Calculated properties

gas-phase ligand exchange SiHCl3 + Al(N(CH3)2)3 → SiCl3N(CH3)2 + AlH(N(CH3)2)2
functional: PBE0-D3(BJ)//ωB97X-D3(BJ)
remark: not checked against measurements; part of the path wasn't followed, so the barrier may be higher; a far lower saddle may exist
transition-state enthalpy at 298 K (relative to the separated reactants, singlet path): 5.6 kJ/mol

gas-phase ligand exchange MoCp(CO)2(NO) + AlCl3 → MoCl(CO)2(NO) + AlCpCl2
functional: ωB97M-V//ωB97X-D3(BJ)
remark: not checked against measurements
transition-state enthalpy at 298 K (relative to the separated reactants, singlet path, step 1 of 2): 23.3 kJ/mol

gas-phase abstraction from CoCl2 by CH3 to form CoCl and CH3Cl
functional: ωB97M-V//ωB97X-D3(BJ)
remark: this method missed its lab check on activation energies; the saddle lies below the separated products; part of the path wasn't followed, so the barrier may be higher
transition-state enthalpy at 298 K (relative to the separated reactants, triplet path): 8.6 kJ/mol

gas-phase oxidative addition RhCp + CH4 → RhH(CH3)Cp
functional: r2SCAN-D4//ωB97X-D3(BJ)
remark: the same calculation in ωB97M-V missed its lab check on activation energies
transition-state enthalpy at 298 K (relative to the separated reactants, singlet path, step 2 of 2): -19.0 kJ/mol

gas-phase ligand exchange Rh(Me-amd)(CO)2 + BH3 → RhH(CO)2 + BH2N(C(CH3)(NCH3))(CH3), Me-amd: N,N'-dimethylacetamidinate
functional: ωB97M-V//ωB97X-D3(BJ)
remark: not checked against measurements
transition-state enthalpy at 298 K (relative to the separated reactants, singlet path, step 2 of 2): -122.2 kJ/mol

gas-phase reaction RuCp2 + Si(OH)3(Si(OH)3) → Ru(Si(OH)3)Cp + Si(OH)3(cyclo[CHCHCHCHCH]), second reactant: a molecular model of an oxygen vacancy, which is an Si-Si bond; surface modeled: silica
functional: ωB97M-V//ωB97X-D3(BJ)
remark: not checked against measurements
transition-state enthalpy at 298 K (relative to the separated reactants, singlet path, step 1 of 2): 158.0 kJ/mol

gas-phase ligand-exchange reaction Rh(CH2CHCH2)3 + AlH(CH3)2 → RhH(CH2CHCH2)2 + Al(CH2CHCH2)(CH3)2
functional: PBE0-D3(BJ)//ωB97X-D3(BJ)
remark: not checked against measurements
transition-state enthalpy at 298 K (relative to the separated reactants, singlet path, step 1 of 2): 5.4 kJ/mol

the gas-phase ligand exchange HfF4 + Al(C2H5)3 → Hf(C2H5)F3 + Al(C2H5)2F
functional: PBE0-D3(BJ)//ωB97X-D3(BJ)
remark: not checked against measurements; one step's saddle wasn't found in DFT
transition-state enthalpy at 298 K (relative to the separated reactants, singlet path, step 2 of 2): -44.9 kJ/mol

gas-phase proton-transfer reaction Rh(CH2CHCH2)(CO)2 + HI → RhI(CO)2 + CH3CHCH2
functional: PBE0-D3(BJ)//ωB97X-D3(BJ)
remark: the same calculation in ωB97M-V missed its lab check on activation energies
transition-state enthalpy at 298 K (relative to the separated reactants, singlet path, step 1 of 2): 7.4 kJ/mol

gas-phase ligand-exchange reaction WF6 + BCl3 → WClF5 + BCl2F
functional: PW6B95-D3(BJ)//ωB97X-D3(BJ)
remark: not checked against measurements
transition-state enthalpy at 298 K (relative to the separated reactants, singlet path, step 2 of 2): 56.8 kJ/mol

gas-phase ligand-exchange reaction HfCl4 + SiH2Cl2 → HfHCl3 + SiHCl3
functional: PW6B95-D3(BJ)//ωB97X-D3(BJ)
remark: not checked against measurements; a lower saddle may exist
transition-state enthalpy at 298 K (relative to the separated reactants, singlet path, step 2 of 2): 105.3 kJ/mol

the gas-phase ligand exchange ScCp3 + Al(CH3)3 → Sc(CH3)Cp2 + Al(CH3)2Cp
functional: PBE0-D3(BJ)//ωB97X-D3(BJ)
remark: not checked against measurements
transition-state enthalpy at 298 K (relative to the separated reactants, singlet path, step 1 of 2): -6.0 kJ/mol